compound; case; functional; remark; result
H loss from cyclo[CH(SiH)CHCHCHCH]* to the surface, giving cyclo[CH(Si)CHCHCHCH]* + H*, on Co/Si-terminated CoSi₂(110); -; harmonic transition-state theory on rev-vdW-DF2; "this method missed its lab check on barriers; the saddle has no imaginary mode on a rigid slab"; "log10 of the forward rate constant in s⁻¹ at 200 °C 9.6; log10 of the forward rate constant in s⁻¹ at 300 °C 10.4; log10 of the forward rate constant in s⁻¹ at 400 °C 11.0; log10 of the backward rate constant in site⁻¹ s⁻¹ at 300 °C and unit coverages 8.2"
surface decomposition of CH₃C(CH)C(CH₂)CH₂* to CH₃C(C)C(CH₂)CH₂* + H* on the Al termination of RuAl(100); -; harmonic transition-state theory on rev-vdW-DF2; this method missed its lab check on barriers; "log10 of the forward rate constant in s⁻¹ at 200 °C -1.4; log10 of the forward rate constant in s⁻¹ at 300 °C 1.1; log10 of the forward rate constant in s⁻¹ at 400 °C 2.8; log10 of the backward rate constant in site⁻¹ s⁻¹ at 300 °C and unit coverages 8.1"
reaction Ni(dmap)2* + H* → Ni(dmap)* + Hdmap* on Ni-terminated δ-Ni2Si(100) (axes b < a < c); Hdmap: 1-dimethylamino-2-propanol, dmap: 1-dimethylamino-2-propoxide; harmonic transition-state theory on RPBE//rev-vdW-DF2; "a lower path, on which other bonds change too, may exist; only an estimate, as no saddle converged"; "log₁₀(k1/s⁻¹), forward step, per site with θ = 1 for each adsorbed reactant, T = 200 °C 3.4; log₁₀(k1/s⁻¹), forward step, per site with θ = 1 for each adsorbed reactant, T = 300 °C 5.2; log₁₀(k1/s⁻¹), forward step, per site with θ = 1 for each adsorbed reactant, T = 400 °C 6.4; log10 of the backward rate constant in site⁻¹ s⁻¹ at 300 °C and unit coverages -8.7"
reaction NH2* + NH* → NH3* + N* on Mo/N-terminated β-Mo2N(001); -; harmonic transition-state theory on RPBE//rev-vdW-DF2; -; "log₁₀(k1/s⁻¹), forward step, per site with θ = 1 for each adsorbed reactant, T = 200 °C 4.3; log₁₀(k1/s⁻¹), forward step, per site with θ = 1 for each adsorbed reactant, T = 300 °C 5.8; log₁₀(k1/s⁻¹), forward step, per site with θ = 1 for each adsorbed reactant, T = 400 °C 6.9"
the reaction Rh(Me-amd)(CO)* → Rh(CO)* + Me-amd* on Si-terminated MnP-type RhSi(011) (axes b < a < c); Me-amd: N,N'-dimethylacetamidinate; harmonic transition-state theory on rev-vdW-DF2; this method missed its lab check on barriers; "log10 of the forward rate constant in s⁻¹ at 200 °C 8.2; log10 of the forward rate constant in s⁻¹ at 300 °C 8.9; log10 of the forward rate constant in s⁻¹ at 400 °C 9.5; log10 of the backward rate constant in site⁻¹ s⁻¹ at 300 °C and unit coverages 9.4"
CNC(CH₃)(O)NC(ads) → CH₃C(O)NC(ads) + CN(ads) on Ni(111); -; harmonic transition-state theory on r2SCAN+rVV10//rev-vdW-DF2; the same calculation in rev-vdW-DF2 missed its lab check on barriers; "log10 of the forward rate constant in s⁻¹ at 200 °C 12.9; log10 of the forward rate constant in s⁻¹ at 300 °C 13.0; log10 of the forward rate constant in s⁻¹ at 400 °C 13.0; log10 of the backward rate constant in site⁻¹ s⁻¹ at 300 °C and unit coverages 3.8"
reaction Hacac* → acac* + H* on Ni/Si-terminated NiSi(111); Hacac: acetylacetone (enol), acac: acetylacetonate; harmonic transition-state theory on RPBE//rev-vdW-DF2; -; "log10 of the forward rate constant in s⁻¹ at 200 °C 13.0; log10 of the forward rate constant in s⁻¹ at 300 °C 13.1; log10 of the forward rate constant in s⁻¹ at 400 °C 13.1; log10 of the backward rate constant in site⁻¹ s⁻¹ at 300 °C and unit coverages 1.1; log10 of the reactive sticking probability at 300 °C -7.1"
CH₂CH* → CH₂C* + H* on Rh(211); -; harmonic transition-state theory on rev-vdW-DF2; this method missed its lab check on barriers; "log10 of the forward rate constant in s⁻¹ at 200 °C 11.5; log10 of the forward rate constant in s⁻¹ at 300 °C 11.7; log10 of the forward rate constant in s⁻¹ at 400 °C 11.9; log10 of the backward rate constant in site⁻¹ s⁻¹ at 300 °C and unit coverages 6.8"
surface decomposition of SiCl₃I* to SiCl₂I* + Cl* on the Si termination of NbSi₂(101̄2); -; harmonic transition-state theory on optB88-vdW//rev-vdW-DF2; "the same calculation in rev-vdW-DF2 missed its lab check on barriers; further bonds break past the saddle"; "log10 of the forward rate constant in s⁻¹ at 200 °C 8.1; log10 of the forward rate constant in s⁻¹ at 300 °C 9.0; log10 of the forward rate constant in s⁻¹ at 400 °C 9.6; log10 of the backward rate constant in site⁻¹ s⁻¹ at 300 °C and unit coverages -2.5; log10 of the reactive sticking probability at 300 °C -2.6"
the reaction MoCl* → Mo* + Cl* on Mo(321); -; harmonic transition-state theory on optB88-vdW//rev-vdW-DF2; the same calculation in rev-vdW-DF2 missed its lab check on barriers; "log10 of the forward rate constant in s⁻¹ at 200 °C 10.5; log10 of the forward rate constant in s⁻¹ at 300 °C 10.9; log10 of the forward rate constant in s⁻¹ at 400 °C 11.2; log10 of the backward rate constant in site⁻¹ s⁻¹ at 300 °C and unit coverages 9.8"
the reaction Ru(CH2C(CH)CH2)(C6H6)* → Ru(C6H6)* + CH2C(CH)CH2* on Ru(0001); -; harmonic transition-state theory on r2SCAN+rVV10//rev-vdW-DF2; the same calculation in rev-vdW-DF2 missed its lab check on barriers; "log10 of the forward rate constant in s⁻¹ at 200 °C 9.6; log10 of the forward rate constant in s⁻¹ at 300 °C 10.2; log10 of the forward rate constant in s⁻¹ at 400 °C 10.6; log10 of the backward rate constant in site⁻¹ s⁻¹ at 300 °C and unit coverages 9.0"
SiI₃OC(CH₃)(CHC(CH₃)(O))* → SiI₂OC(CH₃)(CHC(CH₃)(O))* + I* on the Si-terminated IrSi(011) surface (b < a < c); -; harmonic transition-state theory on optB88-vdW//rev-vdW-DF2; "the same calculation in rev-vdW-DF2 missed its lab check on barriers; a lower, chelated state may have been missed; the barrier may be too low, as DFT didn't follow the whole path"; "log10 of the forward rate constant in s⁻¹ at 200 °C 10.2; log10 of the forward rate constant in s⁻¹ at 300 °C 10.7; log10 of the forward rate constant in s⁻¹ at 400 °C 11.0"
bond-breaking step that turns adsorbed CoI₂ into adsorbed CoI plus iodine adatom on Co/Si-terminated CoSi(100); -; harmonic transition-state theory on rev-vdW-DF2; this method missed its lab check on barriers; "log10 of the forward rate constant in s⁻¹ at 200 °C 5.0; log10 of the forward rate constant in s⁻¹ at 300 °C 6.3; log10 of the forward rate constant in s⁻¹ at 400 °C 7.2; log10 of the backward rate constant in site⁻¹ s⁻¹ at 300 °C and unit coverages 11.2"
the reaction ScCp2Cl* + Al(CH3)2* → ScCp2* + Al(CH3)2Cl* on Al/Sc-terminated Al3Sc(111); -; harmonic transition-state theory on r2SCAN+rVV10//rev-vdW-DF2; "the same calculation in rev-vdW-DF2 missed its lab check on barriers; the saddle is only one stage's, and another may be higher; DFT didn't follow the whole path"; "log₁₀(k1/s⁻¹), forward step, per site with θ = 1 for each adsorbed reactant, T = 200 °C 6.8; log₁₀(k1/s⁻¹), forward step, per site with θ = 1 for each adsorbed reactant, T = 300 °C 7.7; log₁₀(k1/s⁻¹), forward step, per site with θ = 1 for each adsorbed reactant, T = 400 °C 8.4; log10 of the backward rate constant in site⁻¹ s⁻¹ at 300 °C and unit coverages 9.3"
H atom transfer from adsorbed CH₃CHCHC to the Al-terminated θ-CuAl₂(001) surface, leaving CH₂CHCHC*; -; harmonic transition-state theory on optB88-vdW//rev-vdW-DF2; the same calculation in rev-vdW-DF2 missed its lab check on barriers; "log10 of the forward rate constant in s⁻¹ at 200 °C 1.8; log10 of the forward rate constant in s⁻¹ at 300 °C 3.8; log10 of the forward rate constant in s⁻¹ at 400 °C 5.2; log10 of the backward rate constant in site⁻¹ s⁻¹ at 300 °C and unit coverages 4.5"
the reaction Rh(cyclo[CCHCHCHCH])* → Rh* + cyclo[CCHCHCHCH]* on Al/Rh-terminated RhAl(110); -; harmonic transition-state theory on r2SCAN+rVV10//rev-vdW-DF2; "the same calculation in rev-vdW-DF2 missed its lab check on barriers; the saddle has no imaginary mode on a rigid slab"; "log10 of the forward rate constant in s⁻¹ at 200 °C 5.3; log10 of the forward rate constant in s⁻¹ at 300 °C 6.6; log10 of the forward rate constant in s⁻¹ at 400 °C 7.6; log10 of the backward rate constant in site⁻¹ s⁻¹ at 300 °C and unit coverages 12.6"
SiHCl* → SiCl* + H* on Cu(111); -; harmonic transition-state theory on r2SCAN+rVV10//rev-vdW-DF2; the same calculation in rev-vdW-DF2 missed its lab check on barriers; "log10 of the forward rate constant in s⁻¹ at 200 °C 12.0; log10 of the forward rate constant in s⁻¹ at 300 °C 12.2; log10 of the forward rate constant in s⁻¹ at 400 °C 12.3; log10 of the backward rate constant in site⁻¹ s⁻¹ at 300 °C and unit coverages 10.2"
SiH₂I* → SiHI* + H* on Ru/Si-terminated RuSi(110) with the CsCl structure; -; harmonic transition-state theory on rev-vdW-DF2; this method missed its lab check on barriers; "log10 of the forward rate constant in s⁻¹ at 200 °C 4.6; log10 of the forward rate constant in s⁻¹ at 300 °C 6.0; log10 of the forward rate constant in s⁻¹ at 400 °C 7.0; log10 of the backward rate constant in site⁻¹ s⁻¹ at 300 °C and unit coverages 7.7"
bond-breaking step that turns adsorbed CH₃ into adsorbed CH₂ plus hydrogen adatom on N/Ti-terminated TiN(100); -; harmonic transition-state theory on rev-vdW-DF2; "this method missed its lab check on barriers; a much lower path may exist"; "log10 of the forward rate constant in s⁻¹ at 200 °C -9.0; log10 of the forward rate constant in s⁻¹ at 300 °C -5.3; log10 of the forward rate constant in s⁻¹ at 400 °C -2.8; log10 of the backward rate constant in site⁻¹ s⁻¹ at 300 °C and unit coverages 8.1"
reaction Ir(CH3CH(CH2)CH3)(CO)3* → Ir(CH3C(CH2)CH3)(CO)3* + H* on Al/Ir-terminated IrAl(110); -; harmonic transition-state theory on RPBE//rev-vdW-DF2; further bonds break past the saddle; "log10 of the forward rate constant in s⁻¹ at 200 °C 6.8; log10 of the forward rate constant in s⁻¹ at 300 °C 8.0; log10 of the forward rate constant in s⁻¹ at 400 °C 8.8; log10 of the backward rate constant in site⁻¹ s⁻¹ at 300 °C and unit coverages 6.1"
the reaction Al(iPr-amd)Cl* → Al(iPr-amd)* + Cl* on Al/Co-terminated CoAl(110); iPr-amd: N,N'-diisopropylacetamidinate; harmonic transition-state theory on optB88-vdW//rev-vdW-DF2; "the same calculation in rev-vdW-DF2 missed its lab check on barriers; the program warned about an electronic state"; "log10 of the forward rate constant in s⁻¹ at 200 °C 11.1; log10 of the forward rate constant in s⁻¹ at 300 °C 11.4; log10 of the forward rate constant in s⁻¹ at 400 °C 11.6; log10 of the backward rate constant in site⁻¹ s⁻¹ at 300 °C and unit coverages 10.8"
reaction CH₂CH(O)CHC* + O* → CHCH(O)CHC* + OH* on the Ir(111) surface; -; harmonic transition-state theory on rev-vdW-DF2; "this method missed its lab check on barriers; a much lower path may exist"; "log₁₀(k1/s⁻¹), forward step, per site with θ = 1 for each adsorbed reactant, T = 200 °C -1.4; log₁₀(k1/s⁻¹), forward step, per site with θ = 1 for each adsorbed reactant, T = 300 °C 1.1; log₁₀(k1/s⁻¹), forward step, per site with θ = 1 for each adsorbed reactant, T = 400 °C 2.9; log10 of the backward rate constant in site⁻¹ s⁻¹ at 300 °C and unit coverages 6.2"
reaction MoI₄* + SiI₃* → MoI₃* + SiI₄* on the Si-terminated tetragonal MoSi₂(112) surface; -; harmonic transition-state theory on rev-vdW-DF2; "this method missed its lab check on barriers; close to its periodic image, so may depend on the cell's size; only an estimate, as no saddle converged"; "log₁₀(k1/s⁻¹), forward step, per site with θ = 1 for each adsorbed reactant, T = 200 °C 7.5; log₁₀(k1/s⁻¹), forward step, per site with θ = 1 for each adsorbed reactant, T = 300 °C 8.5; log₁₀(k1/s⁻¹), forward step, per site with θ = 1 for each adsorbed reactant, T = 400 °C 9.2"
surface decomposition of Al(CH₃)₂BrCl* to Al(CH₃)₂Cl* + Br* on the Al termination of Al₃Ti(110); -; harmonic transition-state theory on r2SCAN+rVV10//rev-vdW-DF2; the same calculation in rev-vdW-DF2 missed its lab check on barriers; "log10 of the forward rate constant in s⁻¹ at 200 °C 7.0; log10 of the forward rate constant in s⁻¹ at 300 °C 8.0; log10 of the forward rate constant in s⁻¹ at 400 °C 8.7"
CH₂CH* → CH₂* + CH* on Si-terminated Mo₅Si₃(110); -; harmonic transition-state theory on optB88-vdW//rev-vdW-DF2; the same calculation in rev-vdW-DF2 missed its lab check on barriers; "log10 of the forward rate constant in s⁻¹ at 200 °C 2.7; log10 of the forward rate constant in s⁻¹ at 300 °C 4.5; log10 of the forward rate constant in s⁻¹ at 400 °C 5.8; log10 of the backward rate constant in site⁻¹ s⁻¹ at 300 °C and unit coverages 3.6"
elementary step AlH₂Cl* → AlHCl* + H* on the Al-terminated (110) surface of γ-TiAl; -; harmonic transition-state theory on optB88-vdW//rev-vdW-DF2; "the same calculation in rev-vdW-DF2 missed its lab check on barriers; a bond is so stretched that an adsorbate may be little more than its pieces"; "log10 of the forward rate constant in s⁻¹ at 200 °C 11.3; log10 of the forward rate constant in s⁻¹ at 300 °C 11.5; log10 of the forward rate constant in s⁻¹ at 400 °C 11.7"
the reaction CH3CH(CH3)OH* → CH3CH(CH3)O* + H* on W(110); -; harmonic transition-state theory on optB88-vdW//rev-vdW-DF2; the same calculation in rev-vdW-DF2 missed its lab check on barriers; "log10 of the forward rate constant in s⁻¹ at 200 °C 10.7; log10 of the forward rate constant in s⁻¹ at 300 °C 11.1; log10 of the forward rate constant in s⁻¹ at 400 °C 11.3; log10 of the backward rate constant in site⁻¹ s⁻¹ at 300 °C and unit coverages -2.5; log10 of the reactive sticking probability at 300 °C 0.0"
dissociation AlI* → Al* + I* on Al/Ni-terminated NiAl(110); -; harmonic transition-state theory on r2SCAN+rVV10//rev-vdW-DF2; the same calculation in rev-vdW-DF2 missed its lab check on barriers; "log10 of the forward rate constant in s⁻¹ at 200 °C 4.0; log10 of the forward rate constant in s⁻¹ at 300 °C 5.5; log10 of the forward rate constant in s⁻¹ at 400 °C 6.5; log10 of the backward rate constant in site⁻¹ s⁻¹ at 300 °C and unit coverages 10.2; log10 of the reactive sticking probability at 300 °C 0.0"
Al(CH₃)₂Cl* → Al(CH₃)Cl* + CH₃* on Al-terminated Al₃Ta(110); -; harmonic transition-state theory on r2SCAN+rVV10//rev-vdW-DF2; "the same calculation in rev-vdW-DF2 missed its lab check on barriers; the saddle has no imaginary mode on a rigid slab"; "log10 of the forward rate constant in s⁻¹ at 200 °C 8.4; log10 of the forward rate constant in s⁻¹ at 300 °C 9.3; log10 of the forward rate constant in s⁻¹ at 400 °C 9.9; log10 of the backward rate constant in site⁻¹ s⁻¹ at 300 °C and unit coverages 11.0; log10 of the reactive sticking probability at 300 °C 0.0"
dissociation step *CCCC → *CCC + *C on the Si-terminated (101̄2) facet of TaSi₂; -; harmonic transition-state theory on optB88-vdW//rev-vdW-DF2; "the same calculation in rev-vdW-DF2 missed its lab check on barriers; the surface itself rearranges"; "log10 of the forward rate constant in s⁻¹ at 200 °C -3.2; log10 of the forward rate constant in s⁻¹ at 300 °C -0.3; log10 of the forward rate constant in s⁻¹ at 400 °C 1.8"